{"formula": "orthorhombic Pmc2₁ MgZnO₂ with Mo at 1.3×10²¹ cm⁻³ on 6.25% of Mg sites", "case": "ordered alloy, periodic array of neutral dopants, at the undoped r2SCAN lattice, lowest competing form, site symmetry m", "xc": "DFT-r2SCAN", "remark": "not checked against measurements", "energy relative to the favored configuration with site symmetry 1 [eV]": 0.07, "average first-shell distance around molybdenum [Å]": 2.124, "min. NN distance of Mo [Å]": 2.072, "longest Mo nearest-neighbor bond length [Å]": 2.271, "displacement of the Mo atom from its ideal lattice site [Å]": 0.31, "total magnetic moment per dopant [Bohr magnetons]": 3.92}